Calculated properties

rev-vdW-DF2//r²SCAN+rVV10 run on initially bare α-Al2O3(0001), after replacing 7.3 O per nm² by 2 F each, removal of one surface atom as AlF3(g), 1.37 nm² cell (remark: not checked against measurements; a rebuilt layer, which a real surface needn't reach; an upper bound) finished: removal energy of the most easily removed site found, with surface species providing any ligands = 3.13 eV
scalar-relativistic LDA run on isolated Zn⁰–La⁰ atom pair, lowest electronic state found, head-on collision, by centre-of-mass energy (remark: not checked against measurements) finished: internuclear separation at closest approach for E = 1000 eV = 0.649 Å, internuclear separation at closest approach for E = 3000 eV = 0.4625 Å
r²SCAN+rVV10 run on a 5-atom Ir cluster on Si(111), with one CH3 on each top Si atom, lowest heaped or upright form finished: minimum intra-cluster Ir-Ir bond length = 2.35 Å, shortest distance to a surface H atom = 1.81 Å, cluster net charge from Bader analysis = -0.07 e, total Hirshfeld spin moment of the cluster = 4.7 μ_B, adhesion energy from a single-point free-cluster reference at the supported geometry (positive if bound) = 1.70 eV
optB88-vdW//rev-vdW-DF2 run on PFO* → PO* + F* on Ru(0001) (remark: the same calculation in rev-vdW-DF2 missed its lab check) finished: energy barrier for the surface reaction from the adsorbed initial state = 0.82 eV